Calculations on the etch step (*O)SiF3 + HF(g) + NH3(g) → *OH + NH3(g) + SiF4(g) (HF breaking the last Si-O back bond, with NH3 as the proton's relay; once the site has reacted with 2 HF) on a-SiO$_2$ (4.1 F/nm²) (four-coordinate Si site, Si-F = 1.56/1.57/1.57 Å and Si-O = 1.60 Å in the initial state, 1.60 Å bond dissociates, 1.45 nm² periodic cell) with RPBE//r2SCAN+rVV10 (remark: r2SCAN+rVV10 missed its lab check on barriers; a barrierless path may exist; a higher saddle may lie on the way; one patch of a glass that a learned potential made; one site of one small amorphous model; the saddle covers only a later part of the step; the surface is metastable, as it has a lower form) yield an E(TS) − E(separated reactants) of 0.31 eV.